Simulation summary

Rh2SrO6 [P-31m, trigonal]
functional: r²SCAN
remark: doubtful
shear modulus (VRH average): 23.33 GPa
VRH-averaged elastic modulus E: 65.08 GPa
elastic modulus C11: 170.4 GPa
elastic modulus C12: 143.7 GPa
elastic modulus C13: 67.67 GPa
elastic modulus C33: 105.3 GPa

Co3ZrSc2 [P4/mmm, tetragonal]
functional: MACE-MPA-0 (machine-learned potential)
shear modulus (VRH average): 55.31 GPa
VRH-averaged elastic modulus E: 143.8 GPa
elastic modulus C11: 218.0 GPa
elastic modulus C12: 76.22 GPa
elastic modulus C13: 70.28 GPa
elastic modulus C33: 211.6 GPa

SiTe3 [P4/mmm, tetragonal]
functional: MACE-MPA-0 (machine-learned potential)
shear modulus (VRH average): 15.06 GPa
VRH-averaged elastic modulus E: 39.83 GPa
elastic modulus C11: 58.62 GPa
elastic modulus C12: 45.39 GPa
elastic modulus C13: 9.10 GPa
elastic modulus C33: 92.53 GPa

TaZrK2S6 [Fm-3m, cubic]
functional: MACE-MPA-0 (machine-learned potential)
shear modulus (VRH average): 24.03 GPa
VRH-averaged elastic modulus E: 63.24 GPa
elastic modulus C11: 123.3 GPa
elastic modulus C12: 24.15 GPa
elastic modulus C44: 14.11 GPa
Poisson's ratio (Hill): 0.316

Hf3Zr3FeSb2 [P-62m]
functional: PET-OMat-S (machine-learned potential)
shear modulus (VRH average): 57.06 GPa
VRH-averaged elastic modulus E: 146.4 GPa
elastic modulus C11: 184.4 GPa
elastic modulus C12: 80.53 GPa
elastic modulus C13: 81.03 GPa
elastic modulus C33: 159.3 GPa

ordered In0.25Al0.5Ga0.25P0.75Sb0.25 [Ima2, orthorhombic]
functional: PET-OMat-S (machine-learned potential)
shear modulus (VRH average): 35.70 GPa
VRH-averaged elastic modulus E: 90.01 GPa
maximum zone-centre vibrational frequency of the computational cell: 412.1 cm-1
relative energy E_rel (reference: Pm ordering): -4.142 meV per atom
Poisson's ratio (Hill): 0.261
Vickers hardness H_V from an empirical formula: 5.390 GPa

Co2In3 [P-3m1]
functional: PET-OMat-S (machine-learned potential)
shear modulus (VRH average): 47.18 GPa
VRH-averaged elastic modulus E: 121.8 GPa
elastic modulus C11: 153.5 GPa
elastic modulus C12: 74.53 GPa
elastic modulus C13: 55.97 GPa
elastic modulus C33: 194.4 GPa

AlB2-type WB2 [P6/mmm]
functional: MACE-MPA-0 (machine-learned potential)
shear modulus (VRH average): 140.0 GPa
VRH-averaged elastic modulus E: 356.0 GPa
elastic modulus C11: 544.2 GPa
elastic modulus C12: 133.9 GPa
elastic modulus C13: 143.1 GPa
elastic modulus C33: 419.3 GPa

Cu3AsS3Se [Aem2, orthorhombic]
functional: PET-OMat-S (machine-learned potential)
shear modulus (VRH average): 28.39 GPa
VRH-averaged elastic modulus E: 75.11 GPa
maximum zone-centre vibrational frequency of the computational cell: 309.5 cm-1
relative energy E_rel (reference: Cm ordering): 0.362 meV per atom
Poisson's ratio (Hill): 0.323
longitudinal wave velocity of the polycrystalline aggregate: 4.802 km s⁻¹

WLi3O3H3 [R3, rhombohedral]
functional: PBEsol
shear modulus (VRH average): 24.14 GPa
VRH-averaged elastic modulus E: 62.29 GPa
elastic modulus C11: 108.1 GPa
elastic modulus C12: 39.77 GPa
elastic modulus C13: 23.19 GPa

Ti4PAsSb2 [P2/m]
functional: PET-OMAD-S (machine-learned potential)
shear modulus (VRH average): 49.94 GPa
VRH-averaged elastic modulus E: 130.1 GPa
Poisson's ratio (Hill): 0.302
longitudinal wave velocity of the polycrystalline aggregate: 5.357 km s⁻¹
transverse sound velocity v_t of the polycrystalline aggregate: 2.852 km s⁻¹
Debye temperature derived from elastic moduli: 360.1 K

Cu5NiPt4 [P4/mmm, tetragonal]
functional: PET-OMat-S (machine-learned potential)
shear modulus (VRH average): 56.19 GPa
VRH-averaged elastic modulus E: 152.9 GPa
elastic modulus C11: 279.0 GPa
elastic modulus C12: 123.5 GPa
elastic modulus C13: 165.2 GPa
elastic modulus C33: 191.1 GPa